Simulation summary

DFT-HSE06 predicts that rhombohedral MgAl₂O₄ (magnesium aluminium oxide) (R3m, rhombohedral) has a theoretical minimum vertical gap between the valence and conduction bands of 6.37 eV and a bandgap calculated with spin–orbit coupling (SOC) of 6.36 eV.
r2SCAN+rVV10 predicts that monoclinic Br₂C₂F₄ (P2₁/c, monoclinic) has a theoretical minimum vertical gap between the valence and conduction bands of 4.83 eV.
DFT-HSE06 gives monoclinic CrO₈P₂Sr (C2/m, monoclinic) a theoretical energy band gap of 1.88 eV.
r2SCAN+rVV10 gives hexagonal AsBiLa₂ (P6₃/mmc, hexagonal) an electric field gradient V_zz at La of -2.59 ×10²¹ V/m², a η of the EFG at La of 0.00, a magnitude of the La quadrupole coupling constant of 12.9 MHz, a highest nuclear quadrupole resonance frequency of lanthanum of 2.77 MHz, an electric field gradient V_zz at Bi of 0.52 ×10²¹ V/m² and a η of the EFG at Bi of 0.00.
DFT-r2SCAN predicts that orthorhombic Ga₂Mg₄Y (Cmmm, orthorhombic) has an average partial charge on yttrium by Bader partitioning of 1.62 e, an average partial charge on magnesium by Bader partitioning of 0.97 e and an average partial charge on gallium by Bader partitioning of -2.58 e.
DFT-r2SCAN gives tetragonal AgCuZr₄ (P4/mmm, tetragonal) (remark: metallic, and in good metals electrons carry most of the heat) a K/G of 2.44, a longitudinal sound velocity v_L of 4.83 km/s, a transverse acoustic velocity of 2.49 km/s, a Debye-averaged speed of sound of 2.78 km/s, a Debye temperature of 304 K and a minimum lattice thermal conductivity of 0.73 W/m-K.
r2SCAN+rVV10 predicts that tetragonal Br₅Cs₂ITc (I4mm, tetragonal) has an electron effective mass in the ab plane of 2.3 m_0.
DFT-r2SCAN gives hexagonal C₂RhSTi₄ (P-6m2, hexagonal) an average Bader volume per Ti atom of 8.8 Å3, an average Bader volume per Rh atom of 21.3 Å3, an average Bader volume per C atom of 13.1 Å3 and an average Bader volume per S atom of 18.1 Å3.